Computed values

4H-SiC, complex of silicon-site phosphorus and carbon-site chlorine, 4H polytype, charge 0, on the C site with 4 Si at 1.88 to 1.90 Å and the Si site with 4 C at 1.89 to 1.90 Å, atom: Cl with 3 Si at 2.18 to 2.61 Å and 1 P at 2.74 Å, part of the defect by HSE06 ΔSCF on r2SCAN geometries (remark: such values missed their lab check, which had only other elements) => Cl 2p core-level shift with respect to Cl_C in the +3 charge state -2.21 eV